Y₂RuPdZn (space group Imm2), fixed Y₂RuNiZn cell by r²SCAN → density of states within about 0.2 eV of the Fermi level 0.527 states/eV per atom